First-principles data

## CuRbO2 (Cmcm)
HSE06 results
E_form: -0.94 eV/atom

## Nb4WC2N3 (P3m1)
PBEsol results
E_form: -0.75 eV/atom

## IrBaSO (P2_1/m)
vdW-DF-cx results
E_form: -1.49 eV/atom

## AlNiRuMg (F-43m)
optB86b-vdW results
remark: doubtful: it includes the strain energy of another functional's geometry
E_form: -0.37 eV/atom

## VAl3O6 (Cm)
r2SCAN results
E_form: -3.11 eV/atom

## Zn4HgTe5 (R3m)
r2SCAN results
E_form: -0.48 eV/atom

## Hf2Zr2C3 (P-1)
MS-B86bl results
remark: doubtful: it includes the strain energy of another functional's geometry
E_form: -0.89 eV/atom

## AlAgS2O8 (C2/m)
r2SCAN results
E_form: -1.76 eV/atom